GdYSe2F2 (space group P4mm); r²SCAN; electric field gradient (EFG) Vzz at gadolinium nuclei 6.31 ×10²¹ V/m²; quadrupole asymmetry parameter for gadolinium 0.00; absolute value of eQV_zz/h at the gadolinium nucleus 194 MHz; maximum gadolinium nuclear quadrupole resonance (NQR) frequency 96.9 MHz; electric field gradient (EFG) Vzz at yttrium nuclei 3.64 ×10²¹ V/m²; quadrupole asymmetry parameter for yttrium 0.00
RbLiHgTe2 (space group I-4m2); r2SCAN+rVV10; energy separation between the two highest valence bands 0.00 eV
Ba2Au5Bi3 (space group Ibam); r2SCAN+rVV10; Ba 5p orbital occupancy per atom 6.0; occupied Ba 5p band center relative to the Fermi level -13.93 eV; Au 5d orbital occupancy per atom 9.8; occupied Au 5d band center relative to the Fermi level -4.46 eV; Bi 6s orbital occupancy per atom 1.9; occupied Bi 6s band center relative to the Fermi level -11.15 eV
KZnSb (space group P63/mmc); r2SCAN + spin-orbit coupling; valence-band spin splitting 0.00 meV; α (VB spin splitting) 0.00 eV Å; magnitude of the conduction-band spin splitting 0.00 meV; conduction-band spin-splitting coefficient α 0.00 eV Å
Tb8CrTe13Cl (space group Cmc21); r2SCAN+rVV10; net magnetic moment excluding 4f moments 2.99 μB per formula unit; magnetization μ₀M without 4f moments 0.053 T; percent spin polarization at the Fermi level excluding 4f moments 20
KZnPuS3 (space group Cmcm); r2SCAN+rVV10; depth of the opposite-spin VBM below the overall VBM 1.75 eV; energy separation between the spin-up and spin-down conduction band minima 1.14 eV
Sr2Pt4InGe3 (space group P-4m2); r²SCAN; unscreened plasma energy of the conduction electrons 4.51 eV; smallest principal Drude plasma energy ħω_p 3.28 eV; energy of the lowest-lying plasmon 13.44 eV; plasmonic quality factor −ε1/ε2 at 633 nm 0.51; solar energy absorption of an opaque layer 36 %; VLT (10 nm film) 35 %
La2Au7Al12 (space group P-3); r²SCAN; Bader volume averaged over La sites 21.9 Å3; Bader volume averaged over Au sites 34.8 Å3; Bader volume averaged over Al sites 8.9 Å3
Cs4V2S7 (space group C2/m); r2SCAN+rVV10 shifted to the HSE06 gap; index of refraction at 589 nm along a principal axis tilted 17° from a 2.63; nb(589 nm) 2.86; 589 nm refractive index for polarization 35° off the c-axis 3.50
AuSeO3 (space group P-1); r2SCAN+rVV10; Bader volume averaged over Au sites 20.8 Å3; Bader volume averaged over Se sites 15.8 Å3; Bader volume averaged over O sites 14.7 Å3
HfPd7Sb2 (space group I4/mmm), 121Sb Mössbauer spectroscopy; r²SCAN; Sb isomer shift δ (vs. InSb) 1.28 mm/s; Sb quadrupole coupling constant 2.65 mm/s; electric field gradient (EFG) Vzz at antimony nuclei -6.05 ×10²¹ V/m²; quadrupole asymmetry parameter for antimony 0.00
La2CdO2S2 (space group P42/nmc); r²SCAN; effective mass of conduction electrons within the a–b plane 0.40 m₀; me*[001] 1.0 m₀
TiCu5Zn6 (space group Immm); r²SCAN; free-carrier plasma frequency 3.56 eV; root mean square (RMS) electron velocity on the Fermi surface 4.58 ×10⁵ m/s; ρλ 18.9 ×10⁻¹⁶ Ω m²; smallest intraband plasma frequency 2.55 eV; largest principal plasma frequency 4.92 eV; product of bulk resistivity and mean free path (ρ0λ) along the optimal axis 10.3 ×10⁻¹⁶ Ω m²
K4TlPu3O12 (space group Fmmm); HSE; calculated minimum vertical gap between the valence and conduction bands 1.54 eV
BaAu2SbAs (space group P21/m); r2SCAN+rVV10; partial DOS of Ba 5d states at EF per eV and Ba atom 0.21; partial DOS of Au 5d states at EF per eV and Au atom 0.16; partial DOS of Sb 5s states at EF per eV and Sb atom 0.015; partial DOS of Sb 5p states at EF per eV and Sb atom 0.53; partial DOS of As 4s states at EF per eV and As atom 0.044; partial DOS of As 4p states at EF per eV and As atom 0.60
Y3IrPd2 (space group Cmmm), 193Ir Mössbauer spectroscopy; r²SCAN; Ir IS vs. Ir metal 1.97 mm/s
Hg2Mo2TeO9 (space group P21/c); r²SCAN; energy separation between the two highest valence bands 0.09 eV
BaRh2GaGe (space group I4mm); r²SCAN; ε′(633 nm) 1.3; imaginary dielectric function ε2(633 nm) 16
β-InSe (space group P63/mmc); r2SCAN+rVV10; elastic tensor component C11 70.1 GPa; elastic tensor component C12 23.7 GPa; elastic tensor component C13 12.0 GPa; elastic tensor component C33 34.8 GPa; elastic tensor component C44 8.9 GPa
Zr3N2 (space group R-3m); r²SCAN; Im ε_inter at ħω = 3 eV 9.5; Im ε_inter at ħω = 5 eV 5.8
TlAg2CoF8 (space group P2/m); r2SCAN+U; electric field gradient (EFG) Vzz at thallium nuclei 27.6 ×10²¹ V/m²; quadrupole asymmetry parameter for thallium 0.60; electric field gradient (EFG) Vzz at silver nuclei 2.60 ×10²¹ V/m²; quadrupole asymmetry parameter for silver 1; electric field gradient (EFG) Vzz at cobalt nuclei 11.9 ×10²¹ V/m²; quadrupole asymmetry parameter for cobalt 0.04
Y3Ag5 (space group P-62m); r²SCAN; Im ε_inter at ħω = 3 eV 6.2; Im ε_inter at ħω = 5 eV 5.4
Rb5AuAs2 (space group P63/mmc); r2SCAN+rVV10 (remark: elastically unstable); elastic tensor component C11 31.2 GPa; elastic tensor component C12 15.3 GPa; elastic tensor component C13 6.4 GPa; elastic tensor component C33 45.0 GPa; elastic tensor component C44 -1.0 GPa
Sc2CoNiGa4 (space group Amm2); r²SCAN; Bader volume averaged over Sc sites 11.2 Å3; Bader volume averaged over Co sites 15.7 Å3; Bader volume averaged over Ni sites 15.8 Å3; Bader volume averaged over Ga sites 17.1 Å3